Computed values

* amorphous-phase InGaZnO4, Ga atom (with a share of the trapped electrons; neighbours O at 1.86, 1.86 and 1.94 Å; nearest metal Ga at 2.46 Å; 3.51 Å from the defect) at an O vacancy holding one H (charge -1; as H on metal; the missing O was bonded to 2 In and 2 Zn; nearest metals In at 2.0 Å, Zn at 2.0 Å, In at 2.5 Å, Zn at 2.8 Å and Ga at 3.6 Å): LAK ΔSCF on r2SCAN geometries (remark: not checked against measurements; a learned potential made the glass; it may ionize in a larger cell; metals trap two of the electrons, and in HSE06 such forms are almost never as stable as charge +1; without the cell's charged background, about 0.2 eV higher per unit of positive charge) Ga 2p XPS binding energy shift vs. the mean over Ga atoms in the defect-free film -1.12 eV
* amorphous oxide with a metal composition of In:Ga:Zn = 3:1:2, Ga atom (neighbours O at 1.82, 1.82, 1.85 and 1.88 Å; nearest metal In at 2.81 Å), quenched sample no. 2, free of defects: LAK ΔSCF on r2SCAN geometries (remark: not checked against measurements; a learned potential made the glass) Ga 2p XPS binding energy shift vs. the mean over Ga atoms in the defect-free film 0.11 eV
* amorphous oxide with a metal composition of In:Ga:Zn = 3:1:1, metal with a share of the trapped electrons at interstitial H (charge -1; with two electrons trapped on metals): HSE06 ΔSCF on r2SCAN geometries (remark: not checked against measurements; a learned potential made the glass; without the cell's charged background, about 0.2 eV higher per unit of positive charge; most sites may ionize in a larger cell; some sites include a lasting rearrangement of the glass; most sites are probably less stable than at charge +1) ΔEB(Ga 2p) relative to the Ga average in the defect-free film (mean of 5 sites where the atom is Ga) -0.72 eV, ΔEB(Ga 2p) relative to the Ga average in the defect-free film (minimum of 5 Ga sites) -0.98 eV, Ga 2p chemical shift with respect to the average Ga 2p binding energy in the defect-free film, highest of 5 sites where that atom is gallium -0.22 eV
* Si3N4 on polar GaN surfaces, Ga atom (bonded to 3 N at 1.87 to 1.89 Å; 2.7 Å from the defect's centre; 1.1 Å into the GaN from the interface at the Ga face (0001) of GaN) at an N vacancy (charge +1; 1.5 Å into the amorphous Si3N4 from the interface at the Ga face (0001) of GaN) in a stack: r2SCAN ΔSCF on HSE06 geometries (remark: atoms' shifts narrowly missed their lab check; one small model of the interface; a bond of the stack has broken) Ga 2p binding energy shift referenced to the average in the interior of defect-free GaN 1.20 eV
* amorphous oxide with a metal composition of In:Ga:Zn = 1:3:2, Ga atom (neighbours O at 1.83, 1.89 and 1.92 Å; H at 1.60 Å; nearest metal Zn at 2.81 Å; 1.6 Å from the defect) at an O vacancy holding two H (charge 0; as two H on metals; the missing O was bonded to 1 Ga and 3 Zn; nearest metals Ga at 1.8 Å, Zn at 2.0 Å, Zn at 2.2 Å, Zn at 2.2 Å and Ga at 3.0 Å): HSE06 ΔSCF on r2SCAN geometries (remark: not checked against measurements; a learned potential made the glass) Ga 2p XPS binding energy shift vs. the mean over Ga atoms in the defect-free film 0.27 eV
* amorphous oxide with a metal composition of In:Ga:Zn = 2:2:1, Ga atom (neighbours O at 1.88, 1.88, 1.95, 1.99 and 2.02 Å; nearest metal Ga at 3.03 Å), quenched sample no. 7, free of defects: LAK ΔSCF on r2SCAN geometries (remark: not checked against measurements; a learned potential made the glass) Ga 2p XPS binding energy shift vs. the mean over Ga atoms in the defect-free film -0.18 eV
* ordered Hf0.5Zr0.5O2 [Pc], substitutional silicon on the hafnium site paired with substitutional gallium on the hafnium site, polar orthorhombic phase, Hf and Zr in alternate (001) planes, charge -1, atom: Ga with 6 O at 1.93 to 2.07 Å, part of the defect: PBEsol ΔSCF on r2SCAN geometries (remark: such values missed their lab check, which had only other elements) Ga 2p core-level shift with respect to Ga_Hf in the -1 charge state -0.02 eV
* amorphous Ga2O3, Ga atom (neighbours O at 1.89, 1.91, 2.03 and 2.06 Å; H at 1.52 Å; nearest metal Ga at 2.84 Å; 1.52 Å from the defect) at an O vacancy holding one H (charge -1; as H on metal; the missing O was bonded to 3 Ga; nearest metals Ga at 1.6 Å, Ga at 1.6 Å, Ga at 2.1 Å, Ga at 3.3 Å and Ga at 3.4 Å): HSE06 ΔSCF on r2SCAN geometries (remark: not checked against measurements; a learned potential made the glass; metals trap two of the electrons, and in HSE06 such forms are almost never as stable as charge +1; without the cell's charged background, about 0.2 eV higher per unit of positive charge) Ga 2p XPS binding energy shift vs. the mean over Ga atoms in the defect-free film -0.35 eV
* non-crystalline In-Ga oxide of metal composition In:Ga = 1:2, Ga atom (neighbours O at 1.77, 1.78 and 1.82 Å; nearest metal Ga at 3.20 Å; 2.11 Å from the defect) at an O vacancy (charge +2; the missing O was bonded to 2 In and 1 Ga; nearest metals Ga at 2.1 Å, In at 2.4 Å, In at 2.7 Å, Ga at 3.0 Å and Ga at 3.4 Å): r2SCAN ΔSCF (remark: not checked against measurements; a learned potential made the glass; without the cell's charged background, about 0.2 eV higher per unit of positive charge) Ga 2p XPS binding energy shift vs. the mean over Ga atoms in the defect-free film 1.08 eV
* Al2O3 on cation-terminated In0.5Ga0.5As(001), Ga atom (bonded to 1 O at 1.80 Å and 2 As at 2.42 to 2.50 Å; 0.0 Å from the defect's centre; 0.9 Å into the In0.5Ga0.5As from the interface) at a Ga dangling bond (backed by two As and one O) (charge +1; 0.9 Å into the In0.5Ga0.5As from the interface) in a stack: r2SCAN ΔSCF on HSE06 geometries (remark: atoms' shifts narrowly missed their lab check; one small model of the interface; the alloy is an ordered stand-in) Ga 2p binding energy shift referenced to the average in the interior of defect-free In0.5Ga0.5As 0.74 eV
* a-HfO2/a-InGaZnO4 stack, Ga atom (bonded to 5 O at 1.89 to 2.18 Å; 4.7 Å into the amorphous InGaZnO4 from the interface) in a stack: r2SCAN ΔSCF on HSE06 geometries (remark: atoms' shifts narrowly missed their lab check; one small model of the interface) core-level shift (CLS) of Ga 2p from its mean binding energy at interior sites of the amorphous InGaZnO4 0.08 eV
* amorphous oxide with a metal composition of In:Ga:Zn = 2:1:1, Ga atom (neighbours O at 1.83, 1.86 and 1.95 Å; H at 1.57 Å; nearest metal In at 3.02 Å; 1.57 Å from the defect) at interstitial H (charge -1; as H on metal; nearest metals Ga at 1.6 Å, Zn at 2.4 Å, In at 2.7 Å, In at 3.3 Å and In at 3.3 Å): LAK ΔSCF on r2SCAN geometries (remark: not checked against measurements; a learned potential made the glass; usually not the lowest form at this charge; without the cell's charged background, about 0.2 eV higher per unit of positive charge) Ga 2p XPS binding energy shift vs. the mean over Ga atoms in the defect-free film -0.12 eV
* non-crystalline In-Ga oxide of metal composition In:Ga = 3:1, Ga atom (neighbours O at 1.80, 1.85 and 1.87 Å; H at 1.61 Å; nearest metal In at 3.02 Å; 1.61 Å from the defect) at an O vacancy holding two H (charge 0; as two H on metals; the missing O was bonded to 1 In and 2 Ga; nearest metals Ga at 1.8 Å, In at 2.2 Å, Ga at 2.5 Å, Ga at 2.9 Å and Ga at 3.5 Å): r2SCAN ΔSCF (remark: not checked against measurements; a learned potential made the glass) Ga 2p XPS binding energy shift vs. the mean over Ga atoms in the defect-free film 0.03 eV
* amorphous oxide with a metal composition of In:Ga:Zn = 1:4:1, Ga atom (with a share of the trapped electrons; neighbours O at 1.94, 2.01, 2.06 and 2.10 Å; nearest metal Ga at 2.44 Å; 1.48 Å from the defect) at an O vacancy holding one H (charge -1; as H on metal; the missing O was bonded to 3 Ga; nearest metals Ga at 1.5 Å, Ga at 1.6 Å, Ga at 2.1 Å, Ga at 2.7 Å and Ga at 3.4 Å): r2SCAN ΔSCF (remark: not checked against measurements; a learned potential made the glass; metals trap two of the electrons, and in HSE06 such forms are almost never as stable as charge +1; without the cell's charged background, about 0.2 eV higher per unit of positive charge) Ga 2p XPS binding energy shift vs. the mean over Ga atoms in the defect-free film -0.66 eV
* amorphous oxide with a metal composition of In:Ga:Zn = 4:2:3, Ga atom (neighbours O at 1.89, 1.91, 1.93, 1.98 and 2.08 Å; nearest metal Zn at 2.85 Å; 3.33 Å from the defect) at interstitial H (charge +1; as a hydroxyl; nearest metals Ga at 2.4 Å, Zn at 2.5 Å, In at 2.5 Å, Zn at 2.7 Å and In at 2.7 Å): LAK ΔSCF on r2SCAN geometries (remark: not checked against measurements; a learned potential made the glass; without the cell's charged background, about 0.2 eV higher per unit of positive charge) Ga 2p XPS binding energy shift vs. the mean over Ga atoms in the defect-free film 0.50 eV
* amorphous oxide with a metal composition of In:Ga:Zn = 1:3:6, Ga atom (neighbours O at 1.82, 1.84, 1.85 and 1.89 Å; nearest metal Zn at 2.85 Å; 2.38 Å from the defect) at interstitial H (charge +1; as a hydroxyl; nearest metals Ga at 2.4 Å, Zn at 2.4 Å, Ga at 2.6 Å, In at 2.9 Å and Ga at 3.1 Å): r2SCAN ΔSCF (remark: not checked against measurements; a learned potential made the glass; without the cell's charged background, about 0.2 eV higher per unit of positive charge) Ga 2p XPS binding energy shift vs. the mean over Ga atoms in the defect-free film 0.07 eV